DFT results

| Compound | Case | Functional | Remark | Energy of the proposed path's top less that on the clean surface, both relative to the gas [eV] |
|---|---|---|---|---|
| BH3* dissociation into BH2* + H* on the Ir(111) surface at an acac coverage of 3.1 nm⁻² | 1.61 nm² cell, acac: acetylacetonate | r2SCAN+rVV10//rev-vdW-DF2 | the same calculation in rev-vdW-DF2 missed its lab check on clean surfaces' barriers; the layer has a lower arrangement that the search missed; the search may have missed a lower arrangement of the layer; no saddle was found on the path; the clean surface's cell may differ in width; the clean surface's value is doubtful; further bonds break past the saddle; the top lies below the separated reactants or products | 0.48 |